Calculated properties

| compound | system | theory | remark | harmonic frequency [cm-1] |
|---|---|---|---|---|
| low-cristobalite SiO$_2$(101) (single-silanol coverage: 4.9 nm⁻²) | band of the C-H stretch of CH2 bonded to C and N (the lower in wavenumber of 2 such; one mode per cell) at the reacting site after the step O-H* + SiMe3(NEt2) → O-SiMe2(NEt2)* + CH4, 1.6 nm² surface cell | DFT (PBEsol) | such values missed their lab check in r2SCAN+rVV10; the product may have lower forms | 2911 |